First-principles data

Calculations on La diffusing by the vacancy mechanism in NiSi (#62) (at a Si lattice site with a paired Si vacancy, cell axes ordered b < a < c) with RPBE on r²SCAN geometries (remark: not checked against measurements; an upper bound; activation energies built on it missed their lab check) yield a diffusion barrier along [010] of 1.53 eV, an upper bound on the migration barrier within the (001) plane of 2.11 eV and an Em (3D), upper bound of 2.30 eV.